DFT results

Q: What does r2SCAN give for Cs3Al3Sb4 [P21/c]?
A: The rigidity modulus is 11 GPa and the Young's modulus E is 28 GPa.